- rhombohedral GaAlPSb in R3m, ε_biax = -0.75% in the (0001) plane: PBEsol (remark: doubtful) density of states within about 0.2 eV of the Fermi energy 0.034 states/eV per atom
- hexagonal GdCuSn in P63mc, +1% [1-100] uniaxial strain: PBE V/N 22.4 Å^3/atom